Compound	System	Functional	Remark	Result
splitting of surface-bound CH₃CH₂I into surface-bound C₂H₅ and I on the molybdenum (110) surface already carrying 2.3 cyclopentadienyl ligands per square nanometer	1.75 nm² cell	r2SCAN+rVV10//rev-vdW-DF2	not checked against measurements	ΔE_r (each adsorbed species calculated separately) -2.38 eV
Ce-substituted Zn₂SnO₄ (P₄₁₂₂) (6.25% Sn-site substitution, [Ce] = 7.7×10²⁰ cm⁻³)	periodic array of neutral dopants, at the undoped r2SCAN lattice, no spin-orbit coupling	TASK on r2SCAN geometries	not checked against measurements	E_V(doped) − E_V(undoped) with the host cores aligned 0.002 eV; remaining spectral weight at the top of the valence band 98 %; cerium character of the valence band edge 0.6 %; host-core-aligned shift of the conduction band minimum (CBM) with doping 0.098 eV; retained spectral weight at the conduction band minimum (CBM) 90 %; Ce character of the CBM 3.9 %
clean (0001) surface of hexagonal La₂O₃	Cl atom (bonded to Hf, and to La of the surface; one of 2 alike) of intact adsorbed HfCl4, coverage 0.83 per nm²	PBEsol ΔSCF on r2SCAN+rVV10 geometries	not checked against measurements; a little less sure, as it converged slowly	Cl 2p3/2 core-level shift (CLS) from the line of Cl bound to Hf in gas-phase HfCl₄ -2.69 eV
pristine monoclinic HfO₂(1̄11)	C atom (in C6H4N3; bonded to H and 2 C; one of 4 alike) of reacted benzotriazole (split into C6H4N3 (on Hf) and H (on O)), coverage 0.76 per nm²	HSE06 ΔSCF on r2SCAN+rVV10 geometries	its lab check passed, but had no case like this; other products may be lower	C 1s binding energy (referenced to the vacuum level of the adsorbate-free surface, calibrated to one measured line) 289.81 eV
SiFN(CH₃)₂ adsorbed on tetragonal MoSi₂(110) with mixed Mo/Si termination	-	rev-vdW-DF2	this method missed its lab check	formation energy, gas references CH₄, NH₃, SiH₄, HF and H₂ -1.09 eV
wurtzite GaN with Ca on 12.5% of the cation sites and Ge on 12.5% of the cation sites	stress-free, one quasi-random Ga36Ca6Ge6N48 cell, single domain	LDA	not checked against measurements	elastic stiffness C11 295 GPa; elastic stiffness C12 130 GPa; elastic stiffness C13 104 GPa; elastic stiffness C33 311 GPa; elastic stiffness C44 77 GPa
F_O in amorphous In-Zn oxide (In:Zn = 2:1)	at an O site originally bonded to Zn at 1.89 Å, Zn at 1.98 Å, In at 2.15 Å, In at 2.18 Å	DD-PBE0	a learned potential made the glass; not checked against measurements; one site in one model; one of its charges may have a lower form; includes a lasting rearrangement of the glass	transition level ε(+/−) measured down from the CBM -1.08 eV
amorphous SiO2 with 2.1 OSiMe3 and 2.1 OH per nm²	surface Si atom (bonded to O and 2 C, and to O of the adsorbate; 1.2 Å below the adsorbate-free surface's top heavy atom) beside reacted CF3COOH (turned into C3H4F3O2 (with CH3 from the slab, on Si)), coverage 0.69 per nm²	HSE06 ΔSCF on r2SCAN+rVV10 geometries	its lab check passed, but had no case like this; one small patch, and a learned potential made the glass; the surface is metastable, as it has a lower form; other products may be lower	Si 2p3/2 binding energy (referenced to the vacuum level of the adsorbate-free surface, calibrated to one measured line) 106.42 eV; XPS chemical shift of Si 2p3/2 from the substrate component -2.01 eV
reaction Ir(C2H4)2(acac)* → Ir(CH3C(O)CC(CH3)O)(C2H4)2* + H* on Ir(111) precovered with 5.6 NH per nm²	1.61 nm² cell, acac: acetylacetonate	harmonic transition-state theory on RPBE//rev-vdW-DF2	the layer has a lower arrangement that the search missed; the layer rearranges into a higher form than its reference, and a lower one may exist; the search may have missed a lower arrangement of the layer; may be too fast, as any rise to the separated fragments isn't counted; the reactant is unbound in this method, so this means little	log10(k_1/s⁻¹), forward step, T = 200 °C 3.7; log10(k_1/s⁻¹), forward step, T = 300 °C 5.5; log10(k_1/s⁻¹), forward step, T = 400 °C 6.8
elementary step H₂O₂_ad → 2 OH_ad on Rh(111) with an O precoverage of 11.9 × 10¹⁴ atoms/cm²	1.01 nm² cell	r2SCAN+rVV10//rev-vdW-DF2	the same calculation in rev-vdW-DF2 missed its lab check on clean surfaces' barriers; the energy of spin polarization is rev-vdW-DF2's; the slab's lower magnetic state isn't used; the clean surface's value is doubtful	transition-state energy relative to that on the clean surface, both referenced to the gas phase 0.45 eV
4H-SiC	C_Si-Fᵢ, on the hexagonal site of Si, net spin 0 μB at charge +1 and 1 μB at charge 0	HSE	one charge is never the lowest (negative U)	ΔQ (+1/0) 1.16 amu^½ Å; largest atom displacement on changing charge state, +1/0 0.18 Å
clean Nb(110) single-crystal surface	ordered monolayer of the thiol C4H10S (R-SH → RS* + ½ H2, R = butyl)	rev-vdW-DF2	not checked against measurements; a small difference, which magnifies errors	energy change per molecule added on taking the packing density from 3.72 to 4.34 per nm² (negative if energy is released) -3.0 eV; energy change per molecule added on taking the packing density from 4.34 to 5.21 per nm² (negative if energy is released) -1.8 eV